TPSS run on GeBi₂SeTe₃ [Imm2, orthorhombic] (remark: doubtful: it includes the strain energy of another functional's geometry) finished: formation energy = -0.12 eV per atom
PBE+D3(BJ) run on ZnO (zinc monoxide) (remark: doubtful: it includes the strain energy of another functional's geometry) finished: formation energy = -1.43 eV per atom; vs observed: formation enthalpy = -350 kJ/mol (wurtzite, 300 K)
LDA run on Ti2AuCu [P4mm] finished: formation energy = -0.33 eV per atom
LDA run on MgHgZnS₃ [P3m1, trigonal] (remark: doubtful: it includes the strain energy of another functional's geometry) finished: formation energy = -0.73 eV per atom
r2SCAN run on Al5P3Sb2 [R3m] (remark: doubtful: it includes the strain energy of another functional's geometry) finished: formation energy = -0.47 eV per atom
SevenNet-l3i5 (machine-learned potential) run on Ge₇Si [Amm2, orthorhombic] finished: formation energy = 0.00 eV per atom
PBEsol run on In3Al2AsSb4 [R3m] finished: formation energy = -0.09 eV per atom
PBEsol run on Ga7AlSb2As6 [R3] finished: formation energy = -0.16 eV per atom
LDA run on 2H-SiGe finished: formation energy = 0.03 eV per atom
PBEsol run on HfRuN2 [P4/mmm] finished: formation energy = -0.77 eV per atom
MACE-MPA-0 (machine-learned potential) run on Mo₃Co₃Ge₂Si [P6̄, hexagonal] finished: formation energy = -0.24 eV per atom
r2SCAN+D3(BJ) run on InGaAlP₃ [Cm, monoclinic] (remark: doubtful: it includes the strain energy of another functional's geometry) finished: formation energy = -0.53 eV per atom
PBEsol run on zinc-blende GaP [F-43m] finished: formation energy = -0.38 eV per atom; vs observed: formation enthalpy = -100.4 kJ/mol (zincblende, 298.15 K)
PBEsol run on C15 CsBi₂ finished: formation energy = -0.33 eV per atom
r2SCAN run on NbGe₂ (niobium digermanide) [Pnma, orthorhombic] (remark: doubtful: it includes the strain energy of another functional's geometry) finished: formation energy = -0.25 eV per atom; vs observed: NbGe2 (hexagonal, P6222): formation enthalpy = -87.1 kJ/mol (298 K, derived from disproportionation temperature and thermodynamic data)
PBEsol run on Cu₂MgHfS₄ [P3̄m1, trigonal] finished: formation energy = -0.77 eV per atom
PBEsol run on Ti5TaO10 [Amm2] finished: formation energy = -2.91 eV per atom
LDA run on In₄N₃F₃ [C2, monoclinic] (remark: doubtful: it includes the strain energy of another functional's geometry) finished: formation energy = -1.10 eV per atom
PET-OMat-S (machine-learned potential) run on Co₂Ni₂SiGe₃ [Pm, monoclinic] finished: formation energy = -0.31 eV per atom
rev-vdW-DF2 run on WMo₂ReTe₈ [Pmm2, orthorhombic] finished: formation energy = -0.10 eV per atom
PBEsol run on Li₂BiVO₆ [P4/m, tetragonal] finished: formation energy = -1.60 eV per atom
r2SCAN run on GeFe₂O₄ [Fd3̄m, cubic], ferromagnetic configuration (remark: doubtful: it includes the strain energy of another functional's geometry) finished: formation energy = -1.58 eV per atom
LAK run on NiSb [Fm-3m] (remark: doubtful: it includes the strain energy of another functional's geometry) finished: formation energy = 0.17 eV per atom; vs observed: NiSb (γ, P63/mmc): formation enthalpy = -66.2 kJ/mol
MACE-MPA-0 (machine-learned potential) run on CaYScO₄ [I4mm, tetragonal] finished: formation energy = -3.33 eV per atom
PBE+U run on Mn₃SO₆ [R3, rhombohedral] finished: formation energy = -1.69 eV per atom
PBE+D3(BJ) run on CuBiSCl₂ [Cmcm, orthorhombic] finished: formation energy = -0.70 eV per atom
SevenNet-0 (machine-learned potential) run on Mg4NSbI2 [I-4m2] finished: formation energy = -0.50 eV per atom
PET-OMat-S (machine-learned potential) run on W₃MoSe₃Te₅ [Pm, monoclinic] (remark: doubtful: it includes the strain energy of another functional's geometry) finished: formation energy = -0.26 eV per atom
PBE run on Ir₅B₄ [P6₃/mmc, hexagonal] (remark: doubtful: it includes the strain energy of another functional's geometry) finished: formation energy = -0.16 eV per atom
PBE run on GeSi3O8 [P321], P321 order with 12% unlike pairs finished: formation energy = -2.50 eV per atom
PET-OMat-S (machine-learned potential) run on L10 PtMn (remark: doubtful: it relaxed to a cell whose proportions differ from the given one's by over 8%) finished: formation energy = -0.38 eV per atom
PET-MAD-S 1.6 (machine-learned potential) run on Ta₂Nb₃VN₆ [P3m1, trigonal] finished: formation energy = -1.35 eV per atom